Calculated properties

formula & symmetry & case & theory & result & expt. \\
\hline
Bi$_2$BeS$_4$ & P2$_1$/c, no. 14 & - & r2SCAN & rigidity modulus 16 GPa; Young's modulus 41 GPa & - \\
ordered Ga$_{0.5}$Al$_{0.5}$N & Pna2$_1$, no. 33 & H interstitial & r2SCAN & H binding energy (one added atom) -2.94 eV; ΔV on adding one H atom 2.3 Å^3; change in total cell magnetisation on addition of one hydrogen atom 1 μ_B & - \\
SrAs2O6 & P63/mcm & F on O's site & the study of a defect in HSE06 (on r2SCAN's structures) & defect acceptor charge transition level (CTL) relative to E$_V$ from the HSE06 hybrid functional 4.47 eV; HSE06 trap depth of the deepest defect level, relative to the nearest band edge 1.10 eV; HSE06 donor transition level of the dopant below the conduction-band minimum 1.10 eV & - \\
MgSi$_2$O$_5$ & Pnna, no. 52 & - & HSE06 & calculated minimum direct energy gap 6.84 eV & - \\
Ba$_8$Y$_4$Cu$_{12}$O$_{25}$ & Pmmm, no. 47 & - & r2SCAN & largest site-resolved magnetic moment 0.50 μ_B; saturation magnetization 0.00 T; absolute DOS spin polarization at E$_F$ 0.00 %; energy gain of the FM state over the most stable alternative spin configuration -49 meV per magnetic atom & YBa2Cu3O6.25 (alloy, P4/mmm): ordered moment = 0.45 μB (single crystal, for Cu, in the basal plane, plane Cu2 site, saturation value, neutron diffraction) \\
Ti2WNi & Fm-3m & (111) surface, no spin & PBEsol & electron work function 4.0 eV & - \\
Nb$_{10}$O$_{23}$ & C2/m, no. 12 & - & r2SCAN & net magnetic moment μ 0.0 Bohr magnetons per atom & - \\
Pb$_3$HgRu$_4$O$_{14}$ & Pmna, no. 53 & neutral O vacancy, in the oxygen-rich limit & r2SCAN & energy of formation 0.5 eV & - \\
LiHfPd & P4/nmm, no. 129 & - & r2SCAN & formation energy per atom -0.5 eV atom⁻¹ & - \\
CsNa$_2$VS$_4$ & I$\bar{4}$2m, no. 121 & - & r2SCAN & volume 28 Å³ per atom & - \\
Fe$_2$Co$_6$Al$_{17}$Ge$_3$ & Amm2, no. 38 & - & r2SCAN & density ρ 5.00 g/cm³; energy relative to the most stable decomposition products 44 meV/atom; E$_{coh}$ 4.24 eV atom⁻¹; electronic density of states at the Fermi level N(E$_F$) 0.19 per eV per atom & - \\
Ca4Cu5Ag & C2/m & - & r2SCAN & volume 21 Å³ per atom & - \\
LiSc$_4$Fe$_3$Ir$_8$ & Pm$\bar{3}$m, no. 221 & - & r2SCAN & largest site-resolved magnetic moment 3.53 μ_B; saturation magnetization 0.66 T; absolute DOS spin polarization at E$_F$ 48 %; energy gain of the FM state over the most stable alternative spin configuration 87 meV per magnetic atom & - \\
Cu$_2$InGaS$_4$ & I$\bar{4}$2m, no. 121 & - & HSE06 & calculated band gap 1.4 eV & - \\
Cu$_2$Mo$_4$O$_{13}$ (010) surface & P$\bar{1}$, no. 2 & - & r2SCAN & E$_{surf}$ 0.2 J/m2 & - \\
Ta2ReOs4GeB2 & P4/mbm & (311) surface & r2SCAN & electron work function 4.9 eV & - \\